Compound & Space group & Case & Theory & Result \\
\hline
CuHg$_{2}$BSe$_{4}$ & #121 & - & r²SCAN+rVV10 & elongation of the equilibrium shape 1; flatness of the equilibrium shape 1.12; share of the equilibrium shape on its main form of face 80 %; mean surface energy of the equilibrium shape 0.32 J/m²; formation energy of a 5 nm particle -0.100 eV per atom; sphericity of the equilibrium shape 0.90 \\
A15 Mo$_{3}$Ir(310) surface & - & - & PBEsol & work function 4.5 eV \\
SrCaYRuO6 & Pc & - & HSE06 & theoretical least direct gap 2.83 eV \\
Zr$_{2}$Pd$_{2}$Au & #63 & - & r2SCAN & density 10.74 g/cm³; energy above competing phases 38 meV/atom; cohesive energy 5.30 eV/atom; states at Fermi level 0.58 per eV per atom \\
BaZnO2 & Cmcm & neutral Zn vacancy & r²SCAN+rVV10 & change of the net moment by a vacancy 1.76 μB \\
Ba2RhCu & P63/mmc & - & vdW-DF-cx & net magnetic moment 0.0 μB/atom \\
trigonal dititanium carbide & #166 & - & r2SCAN & bulk modulus 143 GPa \\
Bi7Ta3O18 & P1 & interstitial O & r²SCAN, against HSE06's band edges & defect's acceptor level, above the valence-band top 1.23 eV; defect's deepest level, from the nearer band edge 1.23 eV \\
Sc2OsRh & Fm-3m & - & r2SCAN & net magnetic moment 0.0 μB/atom \\
MnCr$_{2}$O$_{8}$ & #12 & - & r²SCAN+rVV10 & largest atomic moment 2.38 μB; magnetisation 0.00 T; lead of parallel spins over the best other order -13 meV per magnetic atom \\
spinel CuCr$_{2}$Te$_{4}$ & - & - & r2SCAN & volume 25 Å³/atom \\
molybdic oxide-II & - & - & r²SCAN+rVV10 & exfoliation energy 25.2 meV/Å² \\